Computed values

[PET-OMat-S (machine-learned potential)] monoclinic Na2LaBiSe4 in P2/m, #10: Debye temperature from elastic wave velocities = 210.5 K
[r2SCAN+D3(BJ)] monoclinic TaNbO2I6 in Cm, #8: formation energy = -1.44 eV atom⁻¹
[HSE06] Y2FeNi in P4/mmm: average volume per atom = 20.9 A^3/atom
[vdW-DF-cx] cubic RbGaH4 in F-43m, #216: formation energy = -0.26 eV atom⁻¹